With DFT (r2SCAN), we obtain for AcH2 (No. 225) a states at the Fermi level of 0.29 per eV per atom.
With DFT (r2SCAN), we obtain for Sc2ZrSn (No. 123) a states at the Fermi level of 0.85 per eV per atom.
Calculations on ZrTiPd14 (No. 123) with DFT (r2SCAN) yield a states at the Fermi level of 0.86 per eV per atom.
Calculations on ZrFeSi (No. 62) with DFT (r2SCAN) yield a states at the Fermi level of 0.25 per eV per atom.
Calculations on LaY6Pd3 (No. 36) with DFT (r2SCAN) yield a states at the Fermi level of 0.76 per eV per atom.
Calculations on Ca2MnCu3As4 (No. 115) with DFT (r2SCAN) yield a states at the Fermi level of 0.13 per eV per atom.
With DFT (r2SCAN), we obtain for Ir2CuSn4 (R-3m) a states at the Fermi level of 0.37 per eV per atom.
Calculations on Ti5Ge2As2 (Cmce) with DFT (r2SCAN) yield a states at the Fermi level of 0.33 per eV per atom.
With DFT (r2SCAN), we obtain for Mg6ZnIn12 (No. 148) a states at the Fermi level of 0.42 per eV per atom.
With DFT (r2SCAN), we obtain for La5Pd2Ge5 (No. 12) a states at the Fermi level of 0.51 per eV per atom.
With DFT (r2SCAN), we obtain for Pt12ZnGa3 (P4/mmm) a states at the Fermi level of 0.75 per eV per atom.
Calculations on Pt3RhTe8 (R-3m) with r²SCAN+rVV10 yield a states at the Fermi level of 0.27 per eV per atom.
With DFT (r2SCAN), we obtain for La2ScRh4Sb3 (No. 115) a states at the Fermi level of 0.63 per eV per atom.
With DFT (r2SCAN), we obtain for LiCuZn6 (No. 25) a states at the Fermi level of 0.21 per eV per atom.
Calculations on Ca2Pd3As2 (No. 12) with DFT (r2SCAN) yield a states at the Fermi level of 0.44 per eV per atom.
Calculations on LiPdCd2 (No. 225) with DFT (r2SCAN) yield a states at the Fermi level of 0.32 per eV per atom.
With DFT (r2SCAN), we obtain for Co3ZnB2 (No. 12) a states at the Fermi level of 0.33 per eV per atom.
Calculations on Fe5Ga2Al (I4/mmm) with DFT (r2SCAN) yield a states at the Fermi level of 0.56 per eV per atom.
Calculations on LaAgAl3 (No. 63) with DFT (r2SCAN) yield a states at the Fermi level of 0.34 per eV per atom.
Calculations on CeCoGe3 (I4mm) with DFT (r2SCAN) yield a states at the Fermi level of 0.43 per eV per atom.
With DFT (r2SCAN), we obtain for MgCu2Zn (No. 123) a states at the Fermi level of 0.25 per eV per atom.
With DFT (r2SCAN), we obtain for CaCu4Al8 (No. 139) a states at the Fermi level of 0.20 per eV per atom.
Calculations on V5Mo (No. 12) with DFT (r2SCAN) yield a states at the Fermi level of 1.11 per eV per atom.
Calculations on CaMgSn (No. 62) with DFT (r2SCAN) yield a states at the Fermi level of 0.036 per eV per atom.
With DFT (r2SCAN), we obtain for Sr2Ag3Zn2 (No. 12) a states at the Fermi level of 0.48 per eV per atom.
With DFT (r2SCAN), we obtain for Sc5ZrPd4 (No. 123) a states at the Fermi level of 0.70 per eV per atom.
With DFT (r2SCAN), we obtain for V3MoRu2 (No. 123) a states at the Fermi level of 0.73 per eV per atom.
With r²SCAN+rVV10, we obtain for Tl3Pu2ZrS6 (No. 12) a states at the Fermi level of 0.44 per eV per atom.
Calculations on LaPdPtSi (No. 129) with DFT (r2SCAN) yield a states at the Fermi level of 0.48 per eV per atom.
With DFT (r2SCAN), we obtain for BiNiSe (No. 198) a states at the Fermi level of 0.50 per eV per atom.
Calculations on V13Al3 (No. 38) with DFT (r2SCAN) yield a states at the Fermi level of 0.96 per eV per atom.
With DFT (r2SCAN), we obtain for Zr5Mn (C2/m) a states at the Fermi level of 1.32 per eV per atom.